* amorphous SiO2 with 4.1 OH per nm², reaction O-[C3H9Si]* + ZnEt2 → O-ZnEt* + [C3H9Si]Et (ZnEt2 = diethylzinc) at a full inhibitor layer of (dimethylamino)trimethylsilane (bound by SiMe3(NMe2) + H* → SiC3H9* + C2H7N; 2.8 per nm²), less one molecule per cell,, 1.45 nm² cell, gas at 10 Pa: transition-state theory on optB88-vdW//r2SCAN+rVV10 (remark: not checked against measurements; one patch of a glass that a learned potential made; the slab has a lower form; with estimated vibrations) lg(k/s⁻¹) for the reaction starting from the adsorbed state, 250 °C -10.7
* amorphous phase of InGaZnO<sub>4</sub> (270 K/ps quench), O atom (bonded to 2 In and 1 Ga; 2.47 Å from the defect) at an O vacancy (charge +2; the missing O was bonded to 3 In and 1 Ga; nearest metals In at 2.0 Å, In at 2.2 Å, Ga at 2.8 Å, In at 2.8 Å and In at 3.5 Å): r²SCAN (remark: such values missed their lab check; a learned potential made the glass; the structure isn't a minimum in HSE06; includes a lasting rearrangement of the glass) ¹⁷O quadrupolar coupling constant C_Q 5.52 MHz, quadrupolar asymmetry 0.16